Simulation summary

Within MACE-MPA-0 (machine-learned potential), monoclinic MnAl2B6 (C2/m) is found to have an isotropic shear modulus μ (Hill approximation) of 110.5 GPa and a VRH Young's modulus of 288.3 GPa. Within PBE, trigonal Ga2AlAs3 (P3m1) is found to have an average volume per atom of 23.7 Å3/atom.